{"compound": "HfZrO4", "space_group": "P2_1, #4", "system": "Pb(Zr), an ordered alloy", "method": "hybrid DFT (HSE06)", "remark": "this charge state isn't settled", "nearest-neighbor Pb-O distance (charge state +2) [Å]": 2.06, "lead displacement from the lattice site in the +2 charge state [Å]": 0.14, "nearest-neighbor Pb-O distance (charge state 0) [Å]": 2.08, "lead displacement from the lattice site in the 0 charge state [Å]": 0.05, "nearest-neighbor Pb-O distance (charge state -2) [Å]": 2.25, "lead displacement from the lattice site in the -2 charge state [Å]": 0.12}
{"compound": "OH- and H-passivated Si(100)-2×1 (one of each per dimer, OH lining one side of the row and H the other)", "system": "C atom (in a molecule with no bond to the surface; bonded to N and 2 C; C-N 1.37 Å, C-C 1.40 to 1.41 Å) of intact adsorbed benzotriazole, coverage 0.85 per nm²", "method": "r2SCAN ΔSCF on r2SCAN+rVV10 geometries", "remark": "its lab check passed, but had no case like this; the surface is metastable, as it has a lower form", "BE(C 1s) relative to E_vac of the surface prior to adsorption (single-line experimental calibration) [eV]": 290.74}
{"compound": "isolated O adatom on the clean (010) surface of NiSi (space group Pnma, shortest axis b)", "method": "r2SCAN+rVV10", "remark": "the thin slab distorts; the surface is metastable, as it has a lower form", "nearest-neighbor Si distance at the saddle point of the minimum-barrier hop [Å]": 1.64, "saddle-point height over the outermost atom of the clean surface, lowest-energy hopping path [Å]": 1.00, "q_Bader(TS), lowest-barrier hop [e]": -1.43, "adatom local spin magnetic moment, magnitude, by Hirshfeld analysis at the saddle of the minimum-barrier hop [μB]": 0.00}
{"compound": "4H-silicon carbide", "system": "manganese at the carbon position, 4H structure, Mn relaxed from the quasi-cubic C site to an interstitial-like position next to the vacancy, defect charge +1, 2 unpaired spins", "method": "DFT (PBEsol)", "remark": "from a small supercell, whose images affect the defect strongly", "interatomic distance between Mn and the 4th nearest of the silicon atoms neighboring it or its starting position [Å]": 2.78, "stretching constant k(Mn–Si) for the 4th nearest Si among atoms neighboring Mn or its starting site [eV/Å²]": -1.1}
{"compound": "bilayer of GaSe-type Ga2SSe (S-Ga-Ga-Se from the bottom) on SnS2 in AbC AbbA stacking", "system": "sites lettered from the bottom, anions in capitals, strained to a common lattice", "method": "r2SCAN+rVV10", "remark": "not checked against measurements", "VBM relative to the vacuum level above (at 0.21 of the way from Γ to K) [eV]": -6.079, "layer 1 contribution to the VBM (layers counted from the bottom) [%]": 8, "layer 2 contribution to the VBM (layers counted from the bottom) [%]": 92, "conduction band minimum at M relative to the top vacuum level [eV]": -4.935, "layer-projected weight of the conduction band minimum (CBM) on layer 1 from the bottom [%]": 98, "layer-projected weight of the conduction band minimum (CBM) on layer 2 from the bottom [%]": 2}
{"compound": "amorphous InGaZnO4 with a low mass density of 4.75 g cm⁻³", "system": "O atom (bonded to 1 In and 3 Zn; to 1 In and 2 Zn without the defect; 3.37 Å from the defect) at two interstitial H from a split H2 (charge 0; as one H on metal and a hydroxyl; the metals nearest to either H are Zn at 1.9 Å, In at 1.9 Å, Ga at 2.4 Å, In at 2.5 Å and Zn at 3.2 Å)", "method": "LAK on r2SCAN geometries", "remark": "such values missed their lab check; a learned potential made the glass", "¹⁷O QCC (C_Q) [MHz]": -0.89}
{"compound": "aqueous Si–N bond breaking in Si(NH2)(OH)2–NHSiH3 (model cluster for silicon nitride) by the HO2⁻ ion without breaking its O–O bond", "system": "3 further explicit waters, etchant at 1 mol/L, associative path", "method": "PBE0-D3(BJ)/SMD//B3LYP-D4", "remark": "this method missed its lab check; the change with temperature is unreliable; a deeper minimum may come first, from which it would be higher; ωB97M-V's Si-N barriers are far below those from measured etch rates", "base-10 logarithm of the per-bond Eyring rate in s⁻¹ at 80 °C and an etchant concentration of 1 mol L⁻¹": 5.9}
{"compound": "bare monoclinic HfO2(001)", "system": "surface Hf atom (bonded to 4 O, and to C of the adsorbate; 0.8 Å below the adsorbate-free surface's top heavy atom) beside reacted AlEt3 (split into C4H10Al (on Hf and O) and C2H5 (on Hf)), coverage 0.95 per nm²", "method": "PBEsol ΔSCF on r2SCAN+rVV10 geometries", "remark": "its lab check passed, but had no case like this; the surface is metastable, as it has a lower form; its calibration, in a metal, may not carry over; other products may be lower; less sure for a transition metal in a compound", "BE(Hf 4f7/2) relative to E_vac of the surface prior to adsorption (single-line experimental calibration) [eV]": 21.49}